First-principles data

r2SCAN gives Ag5Sn [C2] an electronic density of states N(E$_{F}$) with SO coupling of 0.29 per eV per atom. r2SCAN gives La2Pd12Sb7 [P-3] an electronic density of states N(E$_{F}$) with SO coupling of 0.33 per eV per atom. r2SCAN gives IrMgY [P$\bar{6}$2m] an electronic density of states N(E$_{F}$) with SO coupling of 0.50 per eV per atom and a binding energy per atom relative to free atoms (SOC included) of 4.74 eV atom⁻¹. r2SCAN predicts that SnZr$_{3}$P [Cmcm] has an electronic density of states N(E$_{F}$) with SO coupling of 0.60 per eV per atom. r2SCAN predicts that AlIr$_{2}$YLa [Imm2] has an electronic density of states N(E$_{F}$) with SO coupling of 0.45 per eV per atom and a binding energy per atom relative to free atoms (SOC included) of 5.76 eV atom⁻¹. r2SCAN predicts that Sn$_{2}$IrRuMg$_{4}$ [P$\bar{6}$m2] has an electronic density of states N(E$_{F}$) with SO coupling of 0.60 per eV per atom. r2SCAN predicts that InPt$_{2}$Ca$_{8}$ [C2/m] has an electronic density of states N(E$_{F}$) with SO coupling of 0.62 per eV per atom. r2SCAN gives VPa$_{3}$Ba$_{4}$O$_{12}$ [Im$\bar{3}$m] an electronic density of states N(E$_{F}$) with SO coupling of 0.65 per eV per atom. r2SCAN predicts that Hf4InGaC2 [P-6m2] has an electronic density of states N(E$_{F}$) with SO coupling of 0.24 per eV per atom. r2SCAN predicts that YAu8 [I4/mmm] has an electronic density of states N(E$_{F}$) with SO coupling of 0.35 per eV per atom. r2SCAN predicts that Fe$_{2}$SbTe$_{3}$ [Pm] has an electronic density of states N(E$_{F}$) with SO coupling of 0.10 per eV per atom. r2SCAN predicts that SnGaPd$_{2}$Ba [P4/nmm] has an electronic density of states N(E$_{F}$) with SO coupling of 0.40 per eV per atom. r2SCAN gives InZn$_{5}$Pt$_{6}$ [Immm] an electronic density of states N(E$_{F}$) with SO coupling of 0.19 per eV per atom. r2SCAN predicts that L12 Tl$_{3}$U has an electronic density of states N(E$_{F}$) with SO coupling of 0.70 per eV per atom. r2SCAN gives PtCo$_{3}$ [Imm2] an electronic density of states N(E$_{F}$) with SO coupling of 0.79 per eV per atom and a binding energy per atom relative to free atoms (SOC included) of 4.79 eV atom⁻¹. r2SCAN predicts that Pd5Au2Bi [I4/mmm] has an electronic density of states N(E$_{F}$) with SO coupling of 0.53 per eV per atom.